Computed values

Compound	Symmetry	Case	Method	Remark	Result
tetragonal MgGa2SiAs4	I-42m, No. 121	-	HSE06	-	computed band gap 1.58 eV
orthorhombic FeSeO4	Pmn2_1, No. 31	N_O center (site 1 of 3), 12.5% N	PBEsol	not the ground state	M_tot per cell 9 Bohr magnetons; maximum local spin moment 3.561 Bohr magnetons
Ti2AlN MAX phase	-	Se_N center, 1 in 8	SevenNet-l3i5 (machine-learned potential)	-	substitution energy 3.50 eV
delafossite CuInO2	-	Fe_In center, 1 in 7	r²SCAN	-	lattice parameter a 3.273 Å; lattice parameter c 17.34 Å; average bond length at the dopant site (6 nearest neighbors) 2.063 Å; change in cell volume per atom -2.534 %
Be2Ge2P3Sb	C2	-	PBEsol	-	K_0 80 GPa
tetragonal NbCo2Al3	P4/mmm, No. 123	neutral V_Al center (4-fold site), 24-atom cell	HISS	-	near-Fermi-level density of states (DOS, window half-width ≈ 0.4 eV) 0.242 states/eV per atom
tetragonal Ba2TiRuO6	P4/mmm, No. 123	neutral V_Ru center, 40-atom cell	r²SCAN	-	mean outward relaxation of the nearest neighbours around the defect 0.190 Å; maximum host-atom displacement 0.208 Å
hexagonal LaAu2In	P6_3/mmc, No. 194	-	MACE-MPA-0 (machine-learned potential)	without LO-TO splitting	ω_max(Γ) 107 cm-1
rhombohedral CoPdSi4 (11-20)	R-3m, No. 166	3.9 Å film	GAM	doubtful: it includes the strain energy of another functional's geometry	E_surf 1.30 J/m^2
tetragonal Mg4AgGa5 (101)	P4/mmm, No. 123	8.9 Å film	HSE06	doubtful: it includes the strain energy of another functional's geometry	E_surf 0.79 J/m^2
orthorhombic ordered PbS0.125Se0.875	Pmmm, No. 47	neutral S_i center, 32-atom cell	PBEsol	-	computed energy gap between occupied and unoccupied states 0.122 eV
rhombohedral ordered Ta0.5Nb0.5C	R3m, No. 160	P_C center (site 3 of 8), 12.5% P	r²SCAN	-	near-Fermi-level density of states (DOS, window half-width ≈ 0.4 eV) 0.351 states/eV per atom